Simulation summary

- amorphous SiO2 with 4.1 OH per nm², reaction Ru(acac)2(CO)2 → Ru(acac)2(CO)* + CO (Ru(acac)2(CO)2 = bis(acetylacetonato)dicarbonylruthenium) at a full inhibitor layer of (dimethylamino)trimethylsilane (bound by SiMe3(NMe2) + H* → SiC3H9* + C2H7N; 2.8 per nm²), less one molecule per cell,, 1.45 nm² cell: HSE06-D3(BJ)//r2SCAN+rVV10 (remark: not checked against measurements; an unconfirmed saddle; one patch of a glass that a learned potential made; the slab has a lower form) ΔE_TS (vs. separated reactants) 1.18 eV, ΔE‡ shift of the TS level by the inhibitor (inhibited − uninhibited, best site on each) 0.65 eV
- bare ruthenium(0001), reaction MoCl5 → MoCl5* (between the inhibitors) at a full inhibitor layer of ethanol (bound by EtOH → C2H5O* + ½ H2; 5.7 per nm²), cell footprint 1.57 nm²: optB88-vdW//r2SCAN+rVV10 (remark: not checked against measurements; the inhibitors move aside, over an unknown barrier; the top may be a constrained point on the way into the layer) ΔE_TS (vs. separated reactants) -1.31 eV